| Compound | Symmetry | System | Method | Workfunction [eV] |
|---|---|---|---|---|
| In3AsSb2 | C2/m | (010) surface, 8.9 Å film | DFT-PBEsol | 4.34 |